First-principles data

compound  space group  system  method  result
tetragonal Zr$_2$Ir$_3$CuSi$_4$  P-4m2  -  optPBE-vdW  electronic DOS in a window of about ±0.2 eV centered on the Fermi energy 0.452 states/eV per atom
Sc2OsAu  P4/mmm  -  LDA  electronic DOS in a window of about ±0.2 eV centered on the Fermi energy 0.467 states/eV per atom; average electron speed at the Fermi level 5.791 10⁵ m/s
orthorhombic BaPbBi$_2$  Cmcm  -  PBEsol  electronic DOS in a window of about ±0.2 eV centered on the Fermi energy 0.394 states/eV per atom
monoclinic MnCoPdAu$_6$  Cm  -  r2SCAN  electronic DOS in a window of about ±0.2 eV centered on the Fermi energy 0.318 states/eV per atom; spin polarization near the Fermi level -14.76 %; maximum local spin moment 4.377 μB
rhombohedral CaRuPb$_2$O$_6$  R-3  +1.5% [1-100] uniaxial strain  r²SCAN+rVV10  electronic DOS in a window of about ±0.2 eV centered on the Fermi energy 0.205 states/eV per atom; spin polarization near the Fermi level 97.85 %; maximum local spin moment 1.335 μB
orthorhombic MoAu$_3$  Pmmn  -  LDA  electronic DOS in a window of about ±0.2 eV centered on the Fermi energy 1.145 states/eV per atom; spin polarization near the Fermi level 32.64 %; maximum local spin moment 0.489 μB
tetragonal FeNb$_2$Ga$_2$  P4/mbm  -  MS-PBEl  electronic DOS in a window of about ±0.2 eV centered on the Fermi energy 0.458 states/eV per atom; spin polarization near the Fermi level 6.79 %; maximum local spin moment 2.456 μB
hexagonal Zr$_4$HfSiN$_2$  P-6m2  lattice fixed to that of Ti$_4$HfSiN$_2$  LDA  electronic DOS in a window of about ±0.2 eV centered on the Fermi energy 0.470 states/eV per atom